{"compound": "monoclinic Pt2HfNbTe8", "space_group": "C2/m", "method": "r2SCAN+rVV10", "mean distance between the tellurium site and the 3 closest atoms [angstrom]": 2.768}
{"compound": "monoclinic MnGeTe4", "space_group": "C2/m", "method": "r2SCAN+rVV10", "mean distance between the tellurium site and the 3 closest atoms [angstrom]": 2.774}
{"compound": "ZrTiVTe6", "space_group": "Cm", "method": "r2SCAN+D3(BJ)", "remark": "not the ground state", "mean distance between the tellurium site and the 3 closest atoms [angstrom]": 2.801}
{"compound": "monoclinic Sn3ZrTe8", "space_group": "Cm", "method": "r2SCAN+D3(BJ)", "mean distance between the tellurium site and the 3 closest atoms [angstrom]": 2.947}
{"compound": "TiPtTe4", "space_group": "P2/m", "method": "r2SCAN+D3(BJ)", "mean distance between the tellurium site and the 3 closest atoms [angstrom]": 2.741}